The (010) surface plane of rubidium potassium chloride (RbK2Cl3) (space group Immm) (t_film = 9.5 Å) was studied in PBEsol, where its specific surface energy equals 0.1 J/m2. Within HSE06, Vac_{Cu} (q = 0) in V-Pd-Cu compound V3PdCu (space group I4mm) (25 atoms per supercell) is found to have an average DOS within approximately ±0.4 eV of the Fermi level of 0.626 states/eV per atom. Within r2SCAN+D3(BJ)-ATM, a nanosheet of arsenic(III) selenide is found to have an IP of 5.5 eV. The (010) surface of InAl2AsSb2 (space group Imm2) (12.9 Å film) was studied in PBEsol, where its EA equals 4.3 eV. Within LAK, Ti_{Ag} (q = 0) in Ti-Ag-Al compound Ti2AgAl3 (space group P3m1) (24 atoms per supercell) is found to have an average DOS within approximately ±0.4 eV of the Fermi level of 0.655 states/eV per atom. Within PBEsol, In_{Hg} in lithium mercury bromide (Li2HgBr4) (space group P-42m) (1/4 substitution) is found to have a net spin magnetic moment per cell of 0.926 μ_B and a largest atomic spin magnetic moment of 0.254 μ_B. Within HSE06+D3(BJ), S_{i} (q = 0) in ordered Ga0.5Al0.5Se0.5S0.5 (space group P3m1) (36 atoms per supercell) is found to have a theoretical width of the largest electronic gap close to EF of 1.807 eV and a theoretical energy gap between occupied and unoccupied states of 1.807 eV. Within HSE06, the (110) surface plane of B2 LuCd (t_film = 7.7 Å) (remark: doubtful: it includes the strain energy of another functional's geometry) is found to have a specific surface energy of 1.1 J/m2.